Crystal & Symmetry & Case & Theory & Remark & Result \\
\hline
LaRhGe2 & Cmcm, no. 63 & - & HSE06 hybrid DFT & - & electronic DOS in a window of about ±0.2 eV centered on the Fermi energy 0.393 states/eV per atom \\
Co2NiGa3 & P4/mmm & (110) surface, 5.9 Å film & HISS & - & electronic DOS in a window of about ±0.2 eV centered on the Fermi energy 0.245 states/eV per atom \\
Hf3RhCo2Al3 & P-62m, no. 189 & - & MGGAC & - & electronic DOS in a window of about ±0.2 eV centered on the Fermi energy 0.598 states/eV per atom \\
Ca2Pd2Ge & C2/c, no. 15 & - & r2SCAN meta-GGA & - & electronic DOS in a window of about ±0.2 eV centered on the Fermi energy 0.507 states/eV per atom \\
HfB12 & Fm-3m & (001) surface, 11.0 Å film & TM & - & electronic DOS in a window of about ±0.2 eV centered on the Fermi energy 0.158 states/eV per atom \\
PdAu3Cu2In3(10-10) slab & P-62m, no. 189 & 13.2 Å slab & r2SCAN+SOC & doubtful & electronic DOS in a window of about ±0.2 eV centered on the Fermi energy 0.311 states/eV per atom \\
Ni7Si3(100) slab & C2/m, no. 12 & 6.0 Å slab & r2SCAN meta-GGA & doubtful: the average over energy may be far from the value at the Fermi level itself, and can even change the other way & electronic DOS in a window of about ±0.2 eV centered on the Fermi energy 0.720 states/eV per atom \\
La2AgSn2(100) slab & P4/mbm, no. 127 & 7.6 Å slab & DFT (PBEsol) & - & electronic DOS in a window of about ±0.2 eV centered on the Fermi energy 0.793 states/eV per atom \\
Ta3V & Fm-3m, no. 225 & - & DFT-LDA & - & electronic DOS in a window of about ±0.2 eV centered on the Fermi energy 1.415 states/eV per atom; mean magnitude of the group velocity on the Fermi surface 5.018 10⁵ m/s \\
Mg2Rh2Si & P4/mbm, no. 127 & - & DFT-LDA & - & electronic DOS in a window of about ±0.2 eV centered on the Fermi energy 0.464 states/eV per atom \\
AuAgSn2(001) slab & P21/m, no. 11 & 21.1 Å slab & HSEsol & doubtful & electronic DOS in a window of about ±0.2 eV centered on the Fermi energy 0.326 states/eV per atom \\
LaScTiIr2 & I-4m2, no. 119 & - & HSE06 hybrid DFT & - & electronic DOS in a window of about ±0.2 eV centered on the Fermi energy 0.750 states/eV per atom \\
Ru2CoAl2(001) slab & I4/mmm, no. 139 & 21.1 Å slab & DFT-LDA & - & electronic DOS in a window of about ±0.2 eV centered on the Fermi energy 0.950 states/eV per atom; spin polarization near EF -17.74 %; largest on-site spin moment 1.735 μB; magnetocrystalline anisotropy energy E_MCA (positive favors an easy axis) 0.039 meV atom⁻¹; areal magnetocrystalline anisotropy energy density of the film (easy axis positive) 1.018 mJ/m²; atomic orbital magnetic moment (most magnetic element) 0.094 μB \\
Mg3In2Ga & - & (010) film, approximately 14 Å in thickness, {110}-oriented in the parent tetragonal frame, lead in place of the outermost gallium & r2SCAN meta-GGA & doubtful & electronic DOS in a window of about ±0.2 eV centered on the Fermi energy 0.435 states/eV per atom \\
TiMoAl4 & - & (001) film, approximately 12 Å in thickness, {001}-oriented in the parent tetragonal frame, niobium in place of the outermost titanium & r2SCAN meta-GGA & - & electronic DOS in a window of about ±0.2 eV centered on the Fermi energy 0.631 states/eV per atom \\
Y2CuTe(001) slab & Cmcm, no. 63 & 8.7 Å slab & DFT (PBEsol) & - & electronic DOS in a window of about ±0.2 eV centered on the Fermi energy 0.838 states/eV per atom \\
LaRhNiSi2 & P4/nmm & - & vdW-DF-cx & - & electronic DOS in a window of about ±0.2 eV centered on the Fermi energy 0.412 states/eV per atom \\
LaYBiTe & R3m & - & HSE06 hybrid DFT & - & electronic DOS in a window of about ±0.2 eV centered on the Fermi energy 0.365 states/eV per atom; mean magnitude of the group velocity on the Fermi surface 7.344 10⁵ m/s \\
Pd5Se2(001) slab & C2/c, no. 15 & 13.6 Å slab & DFT (PBEsol) & - & electronic DOS in a window of about ±0.2 eV centered on the Fermi energy 0.630 states/eV per atom \\
Pd2Au2Al & I4/mmm & (110) surface, 8.2 Å film & DFT (PBEsol) & - & electronic DOS in a window of about ±0.2 eV centered on the Fermi energy 0.275 states/eV per atom \\
RhAl8 & I4/mmm & - & DFT (PBEsol) & - & electronic DOS in a window of about ±0.2 eV centered on the Fermi energy 0.478 states/eV per atom \\
bct elemental tin & I4/mmm, no. 139 & - & MVS & - & electronic DOS in a window of about ±0.2 eV centered on the Fermi energy 0.507 states/eV per atom; mean magnitude of the group velocity on the Fermi surface 16.57 10⁵ m/s \\
1T-hafnium(IV) telluride & - & - & DFT-LDA & - & electronic DOS in a window of about ±0.2 eV centered on the Fermi energy 0.280 states/eV per atom; mean magnitude of the group velocity on the Fermi surface 4.239 10⁵ m/s \\
Ba2LaO3(010) slab & Immm, no. 71 & 10.6 Å slab & DFT (PBEsol) & - & electronic DOS in a window of about ±0.2 eV centered on the Fermi energy 0.393 states/eV per atom \\
Sc2HfZn6(10-10) slab & P6/mmm, no. 191 & 12.9 Å slab & HSE06 hybrid DFT & - & electronic DOS in a window of about ±0.2 eV centered on the Fermi energy 0.655 states/eV per atom \\
Ti5MoMn6 & - & (001) film, parent-cubic {110} orientation, with a thickness of about 12 Å & DFT (PBEsol) & - & electronic DOS in a window of about ±0.2 eV centered on the Fermi energy 1.059 states/eV per atom; spin polarization near EF -20.90 %; largest on-site spin moment 1.669 μB \\
Ta2Ru3IrAl2 & P4mm & (110) surface, 10.8 Å film & r2SCAN meta-GGA & - & electronic DOS in a window of about ±0.2 eV centered on the Fermi energy 0.318 states/eV per atom \\
Zr4CSb2As & P-3m1, no. 164 & - & DFT (PBEsol) & - & electronic DOS in a window of about ±0.2 eV centered on the Fermi energy 0.550 states/eV per atom; G_VRH 48.38 GPa; isotropic Young's modulus in the Voigt–Reuss–Hill (VRH) scheme 129.3 GPa; elastic stiffness constant C11 154.3 GPa; elastic stiffness constant C12 112.0 GPa; elastic stiffness constant C13 114.8 GPa \\
Pd3Te & - & (110) film, approximately 14 Å thick, with Pt on the outermost Pd sites & HSEsol & doubtful: the cells may differ in a second way, such as a distortion that only some of them made, so their differences needn't come from the stated change & electronic DOS in a window of about ±0.2 eV centered on the Fermi energy 0.406 states/eV per atom \\
Ru2Co5(0001) slab & R-3m, no. 166 & 14.2 Å slab & r2SCAN meta-GGA & - & electronic DOS in a window of about ±0.2 eV centered on the Fermi energy 0.968 states/eV per atom; spin polarization near EF -17.82 %; largest on-site spin moment 2.039 μB \\
LaAu3Ge & Cm, no. 8 & - & HSE06 hybrid DFT & - & electronic DOS in a window of about ±0.2 eV centered on the Fermi energy 0.363 states/eV per atom \\
MnNi2Al3 & - & (110) film, approximately 8 Å thick, with Zn on the outermost Al sites & DFT-LDA & - & electronic DOS in a window of about ±0.2 eV centered on the Fermi energy 0.651 states/eV per atom; largest on-site spin moment 3.671 μB \\